Calculations on the (001) surface of LaScSe₃ [Pnma] with r2SCAN yield a surface energy γ of 0.5 J m⁻².

Calculations on the (110) surface of ordered AgInSe₀.₅S₁.₅ [C2] with r2SCAN+rVV10 yield a surface energy γ of 0.5 J m⁻².

With r2SCAN, we obtain for the (021) surface of La₂Zn₃Ga₅ [Ibam] a surface energy γ of 1.1 J m⁻².

Calculations on the (11-1) surface of Ag4CdGe2S7 [Cc] with r2SCAN+rVV10 yield a surface energy γ of 0.4 J m⁻².

Calculations on the (110) surface of K₂MnSe₂ [Ibam] with r2SCAN yield a surface energy γ of 0.3 J m⁻².

Calculations on the (010) surface of Ba₆La₂Ga₄O₁₅ [Cc] with r2SCAN yield a surface energy γ of 1.0 J m⁻².

Calculations on the (001) surface of BaNiAl4 [Pmma] (no spin) with r2SCAN yield a surface energy γ of 0.7 J m⁻².

With r2SCAN+rVV10, we obtain for the (10-17) surface of ZnSiBiSb [R3m] a surface energy γ of 0.5 J m⁻².

With r2SCAN, we obtain for the (101̄1) surface of BaAl₂Ge₂ [P3̄m1] a surface energy γ of 0.5 J m⁻².

Calculations on the (210) surface of A15 Nb₃Ge with r2SCAN yield a surface energy γ of 2.1 J m⁻².

With r2SCAN, we obtain for the (11-21) surface of BaAg2Al3 [P6/mmm] a surface energy γ of 0.9 J m⁻².

With r2SCAN, we obtain for the (101) surface of Mn5Al [P2/m] (remark: perhaps lowered by a distortion) a surface energy γ of 1.7 J m⁻².

Calculations on the (021) surface of AgCuGeSe3 [Cc] with r2SCAN yield a surface energy γ of 0.3 J m⁻².

Calculations on the (0001) surface of Sc₅Sn₃ [P6₃/mcm] with r2SCAN yield a surface energy γ of 1.2 J m⁻².

With r2SCAN, we obtain for the (0001) surface of Zr₅Sb₃O [P6₃/mcm] (remark: perhaps lowered by a distortion) a surface energy γ of 1.0 J m⁻².

With r2SCAN+rVV10, we obtain for the (110) surface of Hf₂Ge [I4/mcm] a surface energy γ of 2.8 J m⁻².